Compound, Symmetry, Method, Result
ZrMoO₅, #15, r2SCAN meta-GGA, Zr-site Vzz -26.5 ×10²¹ V/m²; Zr quadrupolar asymmetry parameter ηQ 0.09; magnitude of the Zr quadrupole coupling constant 113 MHz; maximum zirconium nuclear quadrupole resonance (NQR) frequency 33.8 MHz; Mo-site Vzz -3.54 ×10²¹ V/m²; Mo quadrupolar asymmetry parameter ηQ 0.65
Ag2SbBr5, Cm, r2SCAN+rVV10, Ag-site Vzz -13.2 ×10²¹ V/m²; Ag quadrupolar asymmetry parameter ηQ 0.31; Sb-site Vzz -19.2 ×10²¹ V/m²; Sb quadrupolar asymmetry parameter ηQ 0.10; magnitude of the Sb quadrupole coupling constant 253 MHz; maximum antimony nuclear quadrupole resonance (NQR) frequency 75.7 MHz
Nb4NiP, P4/mcc, r2SCAN meta-GGA, Nb-site Vzz 3.79 ×10²¹ V/m²; Nb quadrupolar asymmetry parameter ηQ 0.35; magnitude of the Nb quadrupole coupling constant 29.4 MHz; maximum niobium nuclear quadrupole resonance (NQR) frequency 4.85 MHz; Ni-site Vzz 2.57 ×10²¹ V/m²; Ni quadrupolar asymmetry parameter ηQ 0.00
Ni₂MnFe₃(PO₄)₆, #146, r2SCAN+U, Mn-site Vzz 1.02 ×10²¹ V/m²; Mn quadrupolar asymmetry parameter ηQ 0.00; magnitude of the Mn quadrupole coupling constant 8.14 MHz; maximum manganese nuclear quadrupole resonance (NQR) frequency 2.44 MHz
Li₂Cu₂NpSe₄, #12, r2SCAN meta-GGA, Li-site Vzz 0.146 ×10²¹ V/m²; Li quadrupolar asymmetry parameter ηQ 0.07; magnitude of the Li quadrupole coupling constant 0.142 MHz; maximum lithium nuclear quadrupole resonance (NQR) frequency 0.071 MHz; Cu-site Vzz -0.91 ×10²¹ V/m²; Cu quadrupolar asymmetry parameter ηQ 0.99
ZnBeS₂, #31, r2SCAN meta-GGA, Zn-site Vzz -0.56 ×10²¹ V/m²; Zn quadrupolar asymmetry parameter ηQ 0.18; magnitude of the Zn quadrupole coupling constant 1.65 MHz; maximum zinc nuclear quadrupole resonance (NQR) frequency 0.493 MHz; Be-site Vzz -0.06 ×10²¹ V/m²; Be quadrupolar asymmetry parameter ηQ 0.26
KTl₂TaCl₈, #2, r2SCAN+rVV10, Ta-site Vzz -12.0 ×10²¹ V/m²; Ta quadrupolar asymmetry parameter ηQ 0.24; magnitude of the Ta quadrupole coupling constant 921 MHz; maximum tantalum nuclear quadrupole resonance (NQR) frequency 196 MHz
Na₄Ru(NO₂)₆·H₂O, #15, r2SCAN meta-GGA, Ru-site Vzz 3.07 ×10²¹ V/m²; Ru quadrupolar asymmetry parameter ηQ 0.30; magnitude of the Ru quadrupole coupling constant 34.1 MHz; maximum ruthenium nuclear quadrupole resonance (NQR) frequency 10.1 MHz; H-site Vzz 3.69 ×10²¹ V/m²; H quadrupolar asymmetry parameter ηQ 0.10
Rb₃LiTh₂Te₆, #12, r2SCAN+rVV10, Li-site Vzz 0.011 ×10²¹ V/m²; Li quadrupolar asymmetry parameter ηQ 0.44; magnitude of the Li quadrupole coupling constant 0.010 MHz; maximum lithium nuclear quadrupole resonance (NQR) frequency 0.005 MHz; Th-site Vzz 4.28 ×10²¹ V/m²; Th quadrupolar asymmetry parameter ηQ 0.10
Na₂ZrSe₂S, #12, r2SCAN meta-GGA, S-site Vzz -1.27 ×10²¹ V/m²; S quadrupolar asymmetry parameter ηQ 0.56; magnitude of the S quadrupole coupling constant 2.12 MHz; maximum sulfur nuclear quadrupole resonance (NQR) frequency 1.12 MHz
CrAsTe₄, #10, r2SCAN+rVV10, Cr-site Vzz -1.84 ×10²¹ V/m²; Cr quadrupolar asymmetry parameter ηQ 0.11; magnitude of the Cr quadrupole coupling constant 6.67 MHz; maximum chromium nuclear quadrupole resonance (NQR) frequency 3.34 MHz; As-site Vzz 2.71 ×10²¹ V/m²; As quadrupolar asymmetry parameter ηQ 0.24
Y₃Rh₃In₂Sn, #38, r2SCAN meta-GGA, In-site Vzz -2.19 ×10²¹ V/m²; In quadrupolar asymmetry parameter ηQ 0.40; magnitude of the In quadrupole coupling constant 41.0 MHz; maximum indium nuclear quadrupole resonance (NQR) frequency 6.74 MHz; Sn-site Vzz -2.00 ×10²¹ V/m²; Sn quadrupolar asymmetry parameter ηQ 0.67
Zr₈Al₂C₃N₃, #164, r2SCAN meta-GGA, Al-site Vzz -5.07 ×10²¹ V/m²; Al quadrupolar asymmetry parameter ηQ 0.00; magnitude of the Al quadrupole coupling constant 18.0 MHz; maximum aluminum nuclear quadrupole resonance (NQR) frequency 5.39 MHz
RhV₄S₈, #2, r2SCAN meta-GGA, Rh-site Vzz -3.16 ×10²¹ V/m²; Rh quadrupolar asymmetry parameter ηQ 0.96
CaAu3Bi, Cmcm, r2SCAN meta-GGA, Ca-site Vzz 1.36 ×10²¹ V/m²; Ca quadrupolar asymmetry parameter ηQ 0.16; magnitude of the Ca quadrupole coupling constant 1.34 MHz; maximum calcium nuclear quadrupole resonance (NQR) frequency 0.287 MHz; Bi-site Vzz 16.1 ×10²¹ V/m²; Bi quadrupolar asymmetry parameter ηQ 0.04
WMoRh₄, #12, r2SCAN meta-GGA, W-site Vzz -3.45 ×10²¹ V/m²; W quadrupolar asymmetry parameter ηQ 0.92; Mo-site Vzz -1.71 ×10²¹ V/m²; Mo quadrupolar asymmetry parameter ηQ 0.48; magnitude of the Mo quadrupole coupling constant 0.907 MHz; maximum molybdenum nuclear quadrupole resonance (NQR) frequency 0.261 MHz